Simulation summary

- InGaN2 (P3m1), +1% biaxial strain in the (10-10) plane: PBE lowest optical phonon frequency at Γ (imaginary shown as negative) 104.7 cm-1
- trigonal InAgOS (#156): PBE electronic DOS in a window of about ±0.2 eV centered on the Fermi energy 0.393 states/eV per atom, mean magnitude of the group velocity on the Fermi surface 2.898 10⁵ m/s
- CuPt-ordered Ga2PAs (R3m): HSE06@PBE calculated minimum vertical band gap 1.457 eV [lab value: GaP0.5As0.5 (alloy, F-43m): smallest direct gap = 2.04 eV (polycrystal, 1e+17 carriers per cm³, 300 K, electroreflectance)]
- monoclinic Mo4SSe7 (#6), uniaxially strained by -1.2% along [100]: PBE+D3(BJ) average volume per atom 19.2 Å^3/atom
- Cd6S3Te2Se (P31m): revPBE+D3 calculated minimum vertical band gap 0.583 eV
- trigonal TaSi4C5 (#156), (0001) biaxial strain, ε = +0.75%: r2SCAN cell parameter a 3.161 Å, cell parameter along the c axis 13.04 Å, density 5.200 g/cm³, average nearest-neighbor distance 1.920 Å, shortest Ta–neighbor distance in the first coordination shell 2.036 Å, maximum first-shell bond length around tantalum 2.158 Å
- PdCuAl2 (P-3m1): PBEsol enthalpy of formation -0.32 eV per atom
- rhombohedral AlBiO3 (#160), uniaxially strained by +1.5% along [11-20], zero transverse strain: PW91 hole conductivity effective mass (directional harmonic mean) 1.401 m0, total energy per atom referenced to zero strain 1.963 meV/atom, axial stress under uniaxial loading (tensile positive) 3.969 GPa
- defect chalcopyrite HgIn2Te4 (I-4): rSCAN (remark: doubtful: it includes the strain energy of another functional's geometry) enthalpy of formation -0.40 eV per atom
- cubic HgMoRb2F6 (#225): PW91 magnetization M 0.20 Bohr magnetons per atom
- InAlSe3 (P63/mmc): PET-OMat-S (machine-learned potential) average volume per atom 25.0 Å^3/atom
- FeNiTi2O6 (R3), +2% biaxial strain in the (0001) plane: PBE average volume per atom 10.6 Å^3/atom
- ScGe2SbSe5 (P3m1): LDA hole conductivity effective mass (directional harmonic mean) 0.711 m0
- GeSi11 (R3): LDA (remark: doubtful: the gap is so narrow that the bands may be inverted) hole conductivity effective mass (directional harmonic mean) 0.252 m0
- RuRh (C2/m), +1.6% biaxial strain in the (100) plane, other dimensions held: PBE electronic DOS in a window of about ±0.2 eV centered on the Fermi energy 1.250 states/eV per atom, mean magnitude of the group velocity on the Fermi surface 4.718 10⁵ m/s, total energy per atom referenced to zero strain 14.48 meV/atom, mean in-plane normal stress in the tension-positive convention 10.29 GPa
- TaNbO5 (I4mm): PBE enthalpy of formation -2.63 eV per atom